Simulation summary

Au4Ga3Sn3 in No. 156
functional: DFT-HSE06
average DOS within approximately ±0.4 eV of the Fermi level: 0.298 states/eV per atom

CaYIr4 in No. 216
functional: AM05
average DOS within approximately ±0.4 eV of the Fermi level: 0.804 states/eV per atom

Ag6ZnSn2 in No. 71
functional: rMS-RPBEl
average DOS within approximately ±0.4 eV of the Fermi level: 0.329 states/eV per atom

HgBiAs in P3m1
functional: DFT-r2SCAN
average DOS within approximately ±0.4 eV of the Fermi level: 0.225 states/eV per atom

Ti3Te in Pm-3n, neutral Te vacancy, 32-atom cell
functional: DFT-PBEsol
average DOS within approximately ±0.4 eV of the Fermi level: 1.433 states/eV per atom

La2YPt4Ga3 in No. 21
functional: rev-vdW-DF2
average DOS within approximately ±0.4 eV of the Fermi level: 0.620 states/eV per atom

Ti3Co4Cu in No. 166, Fe_{Co} center (next to 6 Co, 3 Cu and 5 Ti), site fraction 1/16
functional: DFT-PBEsol
average DOS within approximately ±0.4 eV of the Fermi level: 0.735 states/eV per atom

BaPd4SnP2 in No. 123
functional: r²SCAN+SOC
average DOS within approximately ±0.4 eV of the Fermi level: 0.537 states/eV per atom